Crystal; Functional; Remark; Result
SiOxNy glass (O:N = 67:33); r²SCAN+rVV10; a learned potential made the glass; "mass per unit volume 2.479 g/cc; elastic modulus 117 GPa; mean cationic coordination number ⟨CN⟩ 4.00; mean bond length ⟨d⟩ 1.671 angstrom; energy of formation ΔE_f -2.22 eV per atom"
glassy Ta2O5-Bi2O3 (molar ratio 86:14); r²SCAN+rVV10; a learned potential made the glass; "mass per unit volume 7.813 g/cc; elastic modulus 86.8 GPa; mean cationic coordination number ⟨CN⟩ 5.71; mean bond length ⟨d⟩ 2.015 angstrom; energy of formation ΔE_f -2.87 eV per atom"
glassy In2O3-ZnO-Ga2O3 (29.1 mol% ZnO and 12 mol% Ga2O3, balance In2O3); r2SCAN; a learned potential made the glass; low-frequency dielectric constant 14.6
glassy Te52Ge28Sb20; r²SCAN with HSE06's shift; "a learned potential made the glass; this method failed a lab check: Tauc gap, between like materials"; computed Tauc band gap 0.509 eV
amorphous Si54.5Al40.5Y5 oxynitride with 40% N; a learned potential; -; "density (d) 2.967 g/cc; atom density 83.34 atoms/nm³; mean cationic coordination number 4.24"
glassy Si0.61Y0.39O0.72N0.72; r²SCAN+rVV10; a learned potential made the glass; "mass per unit volume 3.906 g/cc; elastic modulus 135 GPa; mean cationic coordination number ⟨CN⟩ 4.88; mean bond length ⟨d⟩ 2.031 angstrom; energy of formation ΔE_f -2.34 eV per atom"
glassy B20C42N10Si28 (2.914 g/cc); r2SCAN; a learned potential made the glass; low-frequency dielectric constant 13.3
glassy Se58Te24P11S7; r2SCAN; a learned potential made the glass; low-frequency dielectric constant 16.4